We ran DFT-HSE06 on an O vacancy near the monoclinic-ZrO$_2$(001)/amorphous-SiO$_2$ interface (a-SiO$_2$ side, 6.2 Å from interface 2, site with 2 Si nearest neighbors) (remark: one site in one model) and found that its total spin magnetic moment (q = +1) is 1 μ_B, its shortest Si···Si separation across the vacancy, charge state +1 is 4.83 Å and its highest Hirshfeld atomic spin density, on Si, q = +1 is 0.68 μ_B.
We ran DFT-HSE06 on an O interstitial near where Al$_2$SiO$_5$ meets the (0001) face of GaN (GaN(000$\bar{1}$) N-face/amorphous Al$_2$SiO$_5$, interface 2, 1.3 Å into the Al$_2$SiO$_5$, bonds to 2 Al + 1 Si (q = +2), to 3 Al (q = -2)) (remark: one site in one model; the defect moves or rebonds away from this site) and found that its total spin magnetic moment (q = 0) is 0.00 μ_B, its nearest-neighbor distance of the O atom, to Si, charge state 0 is 1.617 Å and its IAO charge of the O atom, charge state 0 is -0.89 e.
We ran DFT-HSE06 on a Ga vacancy near the interface of pseudomorphic Al0.25Ga0.75N on GaN(0001) (1.0 Å into the Al0.25Ga0.75N from interface 2, the N face, (000-1), of GaN against Al0.25Ga0.75N, at a site bonded to 4 N) (remark: one site in one model) and found that its total spin magnetic moment (q = 0) is 3 μ_B, its shortest N···N separation across the vacancy, charge state 0 is 3.47 Å and its highest Hirshfeld atomic spin density, on N, q = 0 is 0.61 μ_B.
When Zn_Hf defect near the interface between amorphous HfO$_2$ and the amorphous InGaZn$_4$O$_7$ beneath it (a-HfO$_2$ side, 1.9 Å from interface 2, site with 8 O nearest neighbors) is calculated with DFT-HSE06 (remark: one site in one model), the total spin magnetic moment (q = -2) is 0.00 μ_B, the nearest-neighbor distance of the Zn atom, to O, charge state -2 is 1.824 Å and the IAO charge of the Zn atom, charge state -2 is 1.51 e.
We ran DFT-HSE06 on O vacancy near the amorphous ZrO$_2$/amorphous Al$_2$O$_3$ interface (a-Al$_2$O$_3$ side, 1.9 Å from interface 1, site with 3 Al nearest neighbors) (remark: one site in one model) and found that its total spin magnetic moment (q = +2) is 0.00 μ_B and its shortest Al···Al separation across the vacancy, charge state +2 is 3.27 Å.
We ran DFT-HSE06 on an O vacancy with added N near the interface of SiO$_2$ on the polar faces of 4H-SiC (0.9 Å into a-SiO$_2$ from interface 1, SiO$_2$/4H-SiC(0001) (Si face)) (remark: one site in one model) and found that its total spin magnetic moment (q = 0) is 1 μ_B, its nearest-neighbor distance of the N atom, to Si, charge state 0 is 1.691 Å, its IAO charge of the N atom, charge state 0 is -0.78 e and its highest Hirshfeld atomic spin density, on N, q = 0 is 0.72 μ_B.
When a Ge dangling bond (backed by three Si) with added OH near the interface of SiO2 on relaxed Si0.75Ge0.25(001) (0.6 Å into the Si0.75Ge0.25 from interface 2) is calculated with DFT-HSE06 (remark: one site in one model), the total spin magnetic moment (q = 0) is 0.00 μ_B.
We ran HSE06+D3(BJ) on the sulfur-vacancy–hydrogen complex near the interface of amorphous-HfO$_2$-capped monolayer MoS$_2$ (1.5 Å from interface 1 in monolayer MoS$_2$) (remark: one site in one model; the passivant doesn't stay bonded at the defect; its depth differs with its charge) and found that its total spin magnetic moment (q = +1) is 0.00 μ_B, its nearest-neighbor distance of the H atom, to O, charge state +1 is 0.966 Å and its IAO charge of the H atom, charge state +1 is 0.35 e.
We ran DFT-HSE06 on As substituting for the Si of a Si dangling bond back-bonded to two N and one O, near the Si$_2$N$_2$O/Si(001) interface (3.4 Å from interface 2 on the amorphous Si$_2$N$_2$O side) (remark: one site in one model) and found that its total spin magnetic moment (q = 0) is 0.00 μ_B, its nearest-neighbor distance of the As atom, to O, charge state 0 is 1.827 Å and its IAO charge of the As atom, charge state 0 is 1.13 e.
We ran DFT-HSE06 on V_O near the interfaces of a HfO$_2$/SiO$_2$ bilayer on Si(110) (0.8 Å deep in a-SiO$_2$ from interface 1 with the top (110) surface of Si, 2-fold Si-coordinated site) (remark: one site in one model) and found that its total spin magnetic moment (q = +2) is 0.00 μ_B and its shortest Si···Si separation across the vacancy, charge state +2 is 4.43 Å.
When an interstitial Sc in 42% H a-SiC:H (defect charge 0, energetically preferred site of each cell, arithmetic mean over cells) is calculated with DFT-r2SCAN (remark: the glass is a bond-switching model; charge or spin leaves the guest in some cells), the total spin magnetic moment is 1 μ_B.
We ran DFT-HSE06 on In_Al defect near the interface between amorphous Al$_2$O$_3$ and the amorphous InGa$_3$Zn$_2$O$_8$ beneath it (a-InGa$_3$Zn$_2$O$_8$ side, 0.1 Å from interface 1, site with 5 O nearest neighbors) (remark: one site in one model) and found that its total spin magnetic moment (q = 0) is 0.00 μ_B, its nearest-neighbor distance of the In atom, to O, charge state 0 is 2.004 Å and its IAO charge of the In atom, charge state 0 is 1.26 e.
When an N vacancy near the interface of HfO2 on GaN(0001) (4.1 Å into the GaN from interface 1, the Ga face, (0001), of GaN against HfO2, at a site bonded to 4 Ga) is calculated with DFT-HSE06 (remark: one site in one model), the total spin magnetic moment (q = 0) is 1 μ_B, the shortest Ga···Ga separation across the vacancy, charge state 0 is 2.90 Å and the highest Hirshfeld atomic spin density, on Ga, q = 0 is 0.16 μ_B.
We ran DFT-HSE06 on the oxygen vacancy with an added nitrogen atom near the interface of monoclinic HfO$_2$(001) deposited on amorphous SiO$_2$ (interface 1, 0.7 Å deep in the monoclinic HfO$_2$) (remark: one site in one model) and found that its total spin magnetic moment (q = +3) is 0.00 μ_B, its nearest-neighbor distance of the N atom, to O, charge state +3 is 1.373 Å and its IAO charge of the N atom, charge state +3 is -0.13 e.
When a Si dangling bond (backed by three O) with added F near the interface of SiO2 on Si(001) (model 2) (2.6 Å into the amorphous SiO2 from interface 1) is calculated with DFT-HSE06 (remark: one site in one model), the total spin magnetic moment (q = 0) is 0.00 μ_B, the nearest-neighbor distance of the F atom, to Si, charge state 0 is 1.573 Å and the IAO charge of the F atom, charge state 0 is -0.54 e.
When a single F atom on a freestanding 1H-WS$_2$ monolayer with one S vacancy in the top surface (landing geometry for approach from above) is calculated with rev-vdW-DF2 on r2SCAN+rVV10 geometries, the net magnetic moment is 1 μ_B.
When an interstitial of Ti within the atomic layer of free-standing single-layer TiS$_3$ is calculated with DFT-HSE06 (remark: the same atoms are lower as another defect; the spin is unsure; may be a broken-symmetry spin state; such sites, shapes and spins missed their lab check), the total magnetic moment (spin only) in charge state 0 is 2 μ_B.
When an N vacancy with added O near the SiO$_2$/GaN(1$\bar{1}$00) interface (z = 0.5 Å into GaN, with z = 0 at interface 1) is calculated with DFT-HSE06 (remark: one site in one model), the total spin magnetic moment (q = 0) is 1 μ_B, the nearest-neighbor distance of the O atom, to Si, charge state 0 is 1.696 Å, the IAO charge of the O atom, charge state 0 is -0.78 e and the highest Hirshfeld atomic spin density, on Ga, q = 0 is 0.37 μ_B.
When an O vacancy with added 2 H near the interface of amorphous SiO2 on amorphous InGaZnO4 (2.2 Å into the amorphous InGaZnO4 from interface 2) is calculated with DFT-HSE06 (remark: one site in one model; the passivant doesn't stay bonded at the defect), the total spin magnetic moment (q = +4) is 0.00 μ_B.
When O vacancy near the amorphous La$_2$O$_3$/amorphous HfO$_2$ interface (a-La$_2$O$_3$ side, 5.8 Å from interface 2, site with 4 La nearest neighbors) is calculated with DFT-HSE06 (remark: one site in one model), the total spin magnetic moment (q = +1) is 1 μ_B, the shortest La···La separation across the vacancy, charge state +1 is 3.85 Å and the highest Hirshfeld atomic spin density, on La, q = +1 is 0.25 μ_B.
When one Br atom on free-standing pristine monolayer 1H-MoS2 (where it lands) is calculated with RPBE-D3(0) on r2SCAN+rVV10 geometries, the net magnetic moment is 1 μ_B.
We ran DFT-r2SCAN on a-SiOₓ with x = 1.5 and one extra Co atom (q = +1 e, averaged over the simulation cells) (remark: the glass is a bond-switching model) and found that its net spin moment at the initial site of the migration path is 1 μ_B, its shortest interatomic distance to Co in the initial state of migration is 2.09 Å and its strain energy of the glass in the initial state of migration is 2.27 eV.
We ran DFT-HSE06 on interstitial Na near the interface of amorphous Al2O3 on amorphous InGaZn4O7 (1.4 Å into the amorphous Al2O3 from interface 1, bonded to 6 O at charge +1) (remark: one site in one model) and found that its total spin magnetic moment (q = +1) is 0.00 μ_B, its nearest-neighbor distance of the Na atom, to O, charge state +1 is 2.047 Å and its IAO charge of the Na atom, charge state +1 is 0.84 e.
When missing O atom near the interface of an Al$_2$O$_3$ film on Ge(001) (0.6 Å deep in amorphous Al$_2$O$_3$, measured from interface 2, the lower (001) face of Ge, at a site with 1 Al and 2 Ge nearest neighbours) is calculated with DFT-HSE06 (remark: one site in one model), the total spin magnetic moment (q = -2) is 0.00 μ_B and the shortest interatomic distance across the vacant site, Ge-Al, for charge state q = -2 is 3.40 Å.
When one Si atom on free-standing graphene with a four-atom hole (one C and its three neighbours) (where it lands) is calculated with RPBE-D3(0) on r2SCAN+rVV10 geometries (remark: bonds of the sheet break open; the spin state depends on the k-mesh), the net magnetic moment is 0.86 μ_B.
When an N dangling bond (backed by two Si and one Ga) with O in place of the N near the interface of Si3N4 on the polar faces of GaN (1.3 Å into the amorphous Si3N4 from interface 1, the Ga face, (0001), of GaN against Si3N4) is calculated with DFT-HSE06 (remark: one site in one model), the total spin magnetic moment (q = 0) is 0.00 μ_B, the nearest-neighbor distance of the O atom, to Si, charge state 0 is 1.671 Å and the IAO charge of the O atom, charge state 0 is -0.85 e.
We ran DFT-HSE06 on an N dangling bond (backed by two Si and one Ga) with O in place of the N near the interface of Si3N4 on the polar faces of Al0.25Ga0.75N (1.4 Å into the amorphous Si3N4 from interface 1, the metal face, (0001), of Al0.25Ga0.75N against Si3N4) (remark: one site in one model; its depth differs with its charge) and found that its total spin magnetic moment (q = -2) is 0.00 μ_B, its nearest-neighbor distance of the O atom, to Si, charge state -2 is 1.595 Å and its IAO charge of the O atom, charge state -2 is -0.89 e.
We ran DFT-HSE06 on the in-layer W interstitial defect in free-standing ML 2H-MoS$_2$ (remark: the same atoms are lower as another defect; such sites, shapes and spins missed their lab check) and found that its total magnetic moment (spin only) in charge state +1 is 1 μ_B, its d$_{min}$(W–Mo) in charge state +1 is 2.21 Å, its Bader charge of the W atom in charge state +1 is 1.14 e, its total magnetic moment (spin only) in charge state 0 is 0.0 μ_B, its d$_{min}$(W–Mo) in charge state 0 is 2.22 Å and its Bader charge of the W atom in charge state 0 is 1.16 e.
When C replacing O, plus added H, near the interface of an amorphous HfO$_2$ layer on amorphous In$_3$GaZn$_2$O$_8$ (0.5 Å from interface 1 on the amorphous In$_3$GaZn$_2$O$_8$ side) is calculated with DFT-HSE06 (remark: one site in one model; the passivant doesn't stay bonded at the defect), the total spin magnetic moment (q = +3) is 0.00 μ_B.
When one P atom on free-standing monolayer 1H-WSe$_2$ with two Se vacancies, one in each face and as close as they can be (at the saddle point for passage through the sheet) is calculated with RPBE-D3(0) on r2SCAN+rVV10 geometries (remark: bonds of the sheet break open), the net magnetic moment is 1 μ_B.
We ran r2SCAN+rVV10 on one Br atom on free-standing graphene with a six-atom hole (one ring) whose 6 rim atoms each carry one H (at the transition state for passing through) (remark: the spin state depends on the k-mesh) and found that its net magnetic moment is 0.96 μ_B.
We ran DFT-HSE06 on interstitial hydrogen near the interface between amorphous HfO$_2$ and the underlying amorphous In$_2$O$_3$ (z = 0.9 Å into a-In$_2$O$_3$ (z = 0 at interface 1), nearest bonded atoms 1 O at q = +1 and 1 In at q = -1) (remark: one site in one model) and found that its total spin magnetic moment (q = +1) is 0.00 μ_B, its nearest-neighbor distance of the H atom, to O, charge state +1 is 0.970 Å and its IAO charge of the H atom, charge state +1 is 0.39 e.